{"compound": "Sr3As2", "space_group": "R-3c", "lab value": "Sr3As2 (phase not stated): formation enthalpy -147.3 kcal/mol (298 K)", "method": "hybrid DFT (HSE06)", "remark": "doubtful: it includes the strain energy of another functional's geometry", "formation energy [eV atom⁻¹]": -1.2}
{"compound": "HfRu₃Si₄", "space_group": "Pm", "method": "PET-OMat-S (machine-learned potential)", "formation energy [eV atom⁻¹]": -0.5}
{"compound": "ReWZr₂S₈", "space_group": "P3m1", "method": "HSE06+D3(BJ)", "formation energy [eV atom⁻¹]": -1.1}
{"compound": "PdTa₂Ge₂", "space_group": "C2/m", "method": "MACE-MPA-0 (machine-learned potential)", "formation energy [eV atom⁻¹]": -0.3}
{"compound": "Ti2TaNi", "space_group": "P4/mmm", "method": "DFT (r2SCAN)", "formation energy [eV atom⁻¹]": -0.2}
{"compound": "Zr₅NiZn₄", "space_group": "P4/mmm", "method": "DFT (LDA)", "remark": "doubtful: it includes the strain energy of another functional's geometry", "formation energy [eV atom⁻¹]": -0.3}
{"compound": "Pt₃AuGa₄", "space_group": "P4/mmm", "method": "DFT-PBEsol", "formation energy [eV atom⁻¹]": -0.4}
{"compound": "SrCaNI", "space_group": "P63mc", "method": "PET-OMat-S (machine-learned potential)", "formation energy [eV atom⁻¹]": -1.2}
{"compound": "TiTe2", "space_group": "P63mc", "lab value": "TiTe2 (P-3m1): formation enthalpy -50.9 kcal/mol", "method": "rev-vdW-DF2", "formation energy [eV atom⁻¹]": -0.7}
{"compound": "FeIr4In3", "space_group": "P4/mmm", "method": "MACE-MPA-0 (machine-learned potential)", "formation energy [eV atom⁻¹]": 0.0}
{"compound": "Nb₂InO₆", "space_group": "C2/m", "method": "SevenNet-0 (machine-learned potential)", "formation energy [eV atom⁻¹]": -2.3}
{"compound": "VAu₆Zn", "space_group": "P4/mmm", "method": "DFT (LDA)", "remark": "doubtful: it includes the strain energy of another functional's geometry", "formation energy [eV atom⁻¹]": 0.0}
{"compound": "tetrafluorobenzene (C₆H₂F₄)", "space_group": "P2₁/c", "method": "PET-MAD-S 1.6+D3(BJ) (machine-learned potential)", "formation energy [eV atom⁻¹]": -0.7}
{"compound": "ordered In₀.₆Ga₀.₄P₀.₂As₀.₈", "space_group": "Cm", "method": "PBEsol+D3", "formation energy [eV atom⁻¹]": -0.3}
{"compound": "Ca₂Y₃LuO₈", "space_group": "Cm", "method": "DFT (r2SCAN)", "formation energy [eV atom⁻¹]": -3.7}
{"compound": "Cu5PS4Cl2", "space_group": "Amm2", "method": "MACE-MPA-0 (machine-learned potential)", "formation energy [eV atom⁻¹]": -0.3}
{"compound": "MoZr₂Se₃Te₃", "space_group": "P3m1", "method": "SG4", "remark": "doubtful: it includes the strain energy of another functional's geometry", "formation energy [eV atom⁻¹]": -0.8}